Simulation summary

Crystal, Space group, System, Method, Remark, DSS [MHz], Absolute value of the rhombic ZFS parameter E (spin-spin part) [MHz]
C (carbon), #227, "magnesium-tin pair (Mg(C)–Sn(C)), defect charge +2, total spin 1, approximate point group C3v", r2SCAN on HSE06 geometries, such values missed their lab check; probably depends on the cell's size; not corrected for spin contamination, 738, 0.00